Simulation summary

reaction cyclo[C(C)CCHC(CC)CHCH]* → CCHC(CC)CHCHCC* on Ru(0001) precovered with 9.8 O per nm², 1.02 nm² surface supercell by harmonic transition-state theory on RPBE//rev-vdW-DF2 (remark: the layer rearranges into a higher form than its reference, and a lower one may exist; an adsorbed state may be short-lived) -> log10(k_rev/s⁻¹) at 300 °C 5.3
reaction Hhfac* → hfac* + H* on Cu(111), Hhfac: hexafluoroacetylacetone (enol), hfac: hexafluoroacetylacetonate by harmonic transition-state theory on RPBE//rev-vdW-DF2 -> log10 of the reverse rate constant in s⁻¹ at 300 °C, per site at unit coverages 7.7, log10 of the probability of reaction per surface impingement from the gas at 300 °C -15.4
reaction MoO2(acac)2* + O* → MoO2(CH3C(O)CC(CH3)O)(acac)* + OH* on Mo(110), acac: acetylacetonate by harmonic transition-state theory on rev-vdW-DF2 (remark: this method missed its lab check on barriers; close to its periodic image, so may depend on the cell's size) -> log10 of the reverse rate constant in s⁻¹ at 300 °C, per site at unit coverages 3.9
Si2H6* + Cl* → SiH3SiH2* + HCl* on Si-terminated CoSi2(111) by harmonic transition-state theory on r2SCAN+rVV10//rev-vdW-DF2 (remark: the same calculation in rev-vdW-DF2 missed its lab check on barriers; a bond is so stretched that an adsorbate may be little more than its pieces; DFT didn't follow the whole path) -> log10 of the reverse rate constant in s⁻¹ at 300 °C, per site at unit coverages 0.7
H-H bond scission in adsorbed H2 to give 2 H* on Rh(211) precovered by 15.0 H nm⁻², 1.07 nm² surface supercell by harmonic transition-state theory on optB88-vdW//rev-vdW-DF2 (remark: the same calculation in rev-vdW-DF2 missed its lab check on clean surfaces' barriers; getting through the layer probably has a higher barrier) -> log10 of the reverse rate constant in s⁻¹ at 300 °C, per site at unit coverages 7.9, log₁₀ of the reaction probability per gas-surface collision at 300 °C, without blocking by the layer -2.2
reaction SiH3SiH2* → SiH3* + SiH2* on Mo/Si-terminated tetragonal MoSi2(110) by harmonic transition-state theory on RPBE//rev-vdW-DF2 -> log10 of the reverse rate constant in s⁻¹ at 300 °C, per site at unit coverages 8.2
reaction SiClOC(CH3)(CHC(CH3)(O))* → acac* + SiCl* on Sc/Si-terminated ScSi(010) (axes c < a < b), acac: acetylacetonate by harmonic transition-state theory on rev-vdW-DF2 (remark: this method missed its lab check on barriers; the program warned about an electronic state; a bond is so stretched that an adsorbate may be little more than its pieces; the path may rise further; only an estimate, as no saddle converged; further bonds break past the saddle) -> log10 of the reverse rate constant in s⁻¹ at 300 °C, per site at unit coverages 6.6
dissociation of SiN* into N* and Si* on Si-terminated C54 TiSi2(111) by harmonic transition-state theory on optB88-vdW//rev-vdW-DF2 (remark: the same calculation in rev-vdW-DF2 missed its lab check on barriers; the surface itself rearranges) -> log10 of the reverse rate constant in s⁻¹ at 300 °C, per site at unit coverages 8.0
the reaction AlH(N(CH3)3)* → Al(N(CH3)3)* + H* on Al/Ir-terminated IrAl(110) by harmonic transition-state theory on rev-vdW-DF2 (remark: this method missed its lab check on barriers) -> log10 of the reverse rate constant in s⁻¹ at 300 °C, per site at unit coverages 9.6
dissociation of adsorbed SiH4 into adsorbed SiH3 and H on Co/Si-terminated CoSi(100) with 20.5 preadsorbed Co atoms per nm², 1.17 nm² surface supercell by harmonic transition-state theory on r2SCAN+rVV10//rev-vdW-DF2 (remark: the same calculation in rev-vdW-DF2 missed its lab check on clean surfaces' barriers; the energy of spin polarization is rev-vdW-DF2's; an adsorbed state may be short-lived; the barrier may be too low, as DFT didn't follow the whole path; the slab's lower magnetic state isn't used) -> log10 of the reverse rate constant in s⁻¹ at 300 °C, per site at unit coverages 1.5
reaction HCOOH* + Cl* → HCOO* + HCl* on the Ir(111) surface by harmonic transition-state theory on r2SCAN+rVV10//rev-vdW-DF2 (remark: the same calculation in rev-vdW-DF2 missed its lab check on barriers; a lower minimum than the products' lies just after the saddle) -> log10 of the reverse rate constant in s⁻¹ at 300 °C, per site at unit coverages 13.1
reaction Cu(hfac)2* → Cu(hfac)* + hfac* on Al-terminated θ-CuAl2(001), hfac: hexafluoroacetylacetonate by harmonic transition-state theory on rev-vdW-DF2 (remark: this method missed its lab check on barriers; the surface itself rearranges; it probably has a faster way to split) -> log10 of the reverse rate constant in s⁻¹ at 300 °C, per site at unit coverages -1.0
the reaction H2O* + I* → HI* + OH* on Si-terminated MnP-type RhSi(011) (axes b < a < c) by harmonic transition-state theory on RPBE//rev-vdW-DF2 (remark: the saddle is mainly another motion than the bond's breaking) -> log10 of the reverse rate constant in s⁻¹ at 300 °C, per site at unit coverages 11.7
Ta(CH3)3Cl2* + H* → Ta(CH3)2Cl2* + CH4* on Si-terminated TaSi2(10-12) by harmonic transition-state theory on RPBE//rev-vdW-DF2 (remark: the surface itself rearranges) -> log10 of the reverse rate constant in s⁻¹ at 300 °C, per site at unit coverages -8.3
the reaction Mo(NH2)F3* → Mo(HF)(NH)F2* on Mo/N-terminated β-Mo2N(001) by harmonic transition-state theory on r2SCAN+rVV10//rev-vdW-DF2 (remark: the same calculation in rev-vdW-DF2 missed its lab check on barriers; only an estimate, as no saddle converged) -> log10(k_rev/s⁻¹) at 300 °C 12.7
TiCl4* + AlH3* -> AlH3Cl* + TiCl3* on γ-TiAl(110) with Al termination by harmonic transition-state theory on optB88-vdW//rev-vdW-DF2 (remark: the same calculation in rev-vdW-DF2 missed its lab check on barriers; a bond is so stretched that an adsorbate may be little more than its pieces) -> log10 of the reverse rate constant in s⁻¹ at 300 °C, per site at unit coverages 7.1